First-principles data

| Formula | Space group | System | Theory | Remark | Isotropic ⁶⁹Ga hyperfine coupling a [MHz] | Axial ⁶⁹Ga hyperfine coupling b (A∥ = a + 2b) [MHz] |
|---|---|---|---|---|---|---|
| wurtzite gallium(III) nitride | P6₃mc | Fe-H pair (Fe_Ga–Hᵢ), charge 0, spin 2, about Cs symmetry, nucleus: Ga with 4 N at 1.93 to 1.96 Å, 2.75 Å from the atom with the most spin, mean of 2 alike | hybrid DFT (HSE06) | the isotropic part lacks core polarization | 4.93 | 0.66 |